Within HSE06, chromium substituting for gallium in zinc blende GaP [F-43m, no. 216] (defect charge -1, spin magnetic moment 4 μB) (remark: rough, as its electronic state depends on the k-points) is found to have a Cr-P bond length (4 nearest P atoms) of 2.40 Å and a Cr–P bond-stretching force constant (4 nearest P neighbours) of 6.3 eV/Å².